Ta3C2 (R-3c), (10-11) surface plane, 6.7 Å thick film; PET-OMAD-S (machine-learned potential); surface energy 3.52 J/m2
Hf2NbAl (Cmcm), (010) surface plane, 9.9 Å thick film; PET-OMAD-S (machine-learned potential); surface energy 2.01 J/m2
MgZrPd2 (Fm-3m), (110) surface plane, 11.4 Å thick film; r²SCAN; surface energy 1.42 J/m2
NaCl-type radium oxide, (110) surface plane, 10.0 Å thick film; r²SCAN; surface energy 0.82 J/m2
La2TaN3O (Immm), (100) surface, 7.9 Å film; r2SCAN+rVV10; surface energy 1.48 J/m2
Fe6PdNi5 (Cmmm), (010) surface plane, 10.6 Å thick film; HSE12s (remark: doubtful: it includes the strain energy of another functional's geometry); surface energy 1.40 J/m2
Ru2Co3Ni2 (Cm), (010) surface plane, 7.1 Å thick film; r²SCAN (remark: doubtful); surface energy 2.53 J/m2
L12 TmPt3, (111) surface plane, 4.7 Å thick film; LDA (VWN) (remark: doubtful: it includes the strain energy of another functional's geometry); surface energy 1.78 J/m2
Cs2HgF4 (I4/mmm), (001) surface, 7.1 Å film; WC (remark: doubtful: it includes the strain energy of another functional's geometry); surface energy 0.17 J/m2
Hf2ZnN (R-3m), (11-20) surface plane, 9.6 Å thick film; r²SCAN; surface energy 2.11 J/m2
Mn4Co3Ni (I4/mmm), (100) surface plane, 8.0 Å thick film; GGA-PBEsol; surface energy 2.62 J/m2
ordered Cd0.5Hg0.5S (I-42d), (110) surface plane, 6.2 Å thick film; r2SCAN+SOC (remark: doubtful: it includes the strain energy of another functional's geometry); surface energy 0.38 J/m2
Ca8PtIn2 (C2/m), (001) surface plane, 6.7 Å thick film; r²SCAN; surface energy 0.70 J/m2
Cr2Rh2C (R-3m), (10-11) surface plane, 9.3 Å thick film; GGA-PBEsol; surface energy 2.66 J/m2
Pd8Al2Sb (C2/m), (100) surface, 13.2 Å film; SG4 (remark: doubtful: it includes the strain energy of another functional's geometry); surface energy 1.82 J/m2
Ca2AuGa (P4/mmm), (110) surface plane, 5.0 Å thick film; GGA-PBEsol; surface energy 0.69 J/m2
TiCo5 (Cmmm), (100) surface plane, 5.2 Å thick film; optB88-vdW (remark: doubtful: it includes the strain energy of another functional's geometry); surface energy 3.03 J/m2
Ti2Pt3 (Cmcm), (010) surface plane, 9.5 Å thick film; vdW-DF3-opt2 (remark: doubtful: it includes the strain energy of another functional's geometry); surface energy 1.85 J/m2
MgZr2Ti (P4/mmm), (110) surface plane, 8.5 Å thick film; HISS (remark: doubtful: it includes the strain energy of another functional's geometry); surface energy 1.66 J/m2
Ta5Nb4Ru (P4/mmm), (101) surface plane, 9.5 Å thick film; MS0 (remark: doubtful: it includes the strain energy of another functional's geometry); surface energy 2.76 J/m2
Y3Ag2Si4 (C2/m), (010) surface plane, 8.4 Å thick film; DFT-LDA (remark: doubtful: it includes the strain energy of another functional's geometry); surface energy 1.48 J/m2
Sc4AsS3 (I4/mmm), (100) surface, 13.1 Å film; BEEF-vdW (remark: doubtful: it includes the strain energy of another functional's geometry); surface energy 0.58 J/m2
CsRbTlBi (Imm2), (010) surface plane, 12.5 Å thick film; r2SCAN+SOC (remark: doubtful: it includes the strain energy of another functional's geometry); surface energy 0.22 J/m2
Zn2Ga2Al3 (C2/m), (100) surface, 22.8 Å film; HSE (remark: doubtful: it includes the strain energy of another functional's geometry); surface energy 0.79 J/m2
Nb2Rh3Zn (P4/mmm), (110) surface plane, 4.1 Å thick film; HSE (remark: doubtful: it includes the strain energy of another functional's geometry); surface energy 2.10 J/m2
Pd4AuSn (C2/m), (100) surface plane, 4.2 Å thick film; r2SCAN+SOC (remark: doubtful: it includes the strain energy of another functional's geometry); surface energy 1.55 J/m2
Pu (Fddd), (110) surface, 10.3 Å film; HSE (remark: doubtful: it includes the strain energy of another functional's geometry); surface energy 1.53 J/m2
Mn4NiAuN2 (P-6m2), (11-20) surface plane, 7.0 Å thick film; GGA-PBEsol; surface energy 2.04 J/m2
Ga2Al2P3As (P3m1), (11-20) surface, 3.9 Å film; HSE; surface energy 0.64 J/m2
MnAl2Ge (Cmcm), (001) surface plane, 3.9 Å thick film; PBEsol+SOC; surface energy 1.79 J/m2
In2ZrCl6 (C2/m), (001) surface plane, 17.2 Å thick film; GGA-PBEsol; surface energy 0.02 J/m2
Pb3CdSeTe3 (Amm2), (010) surface, 22.0 Å film; HSE (remark: doubtful: the cell's symmetry or starting geometry may have kept it from a lower structure); surface energy 0.35 J/m2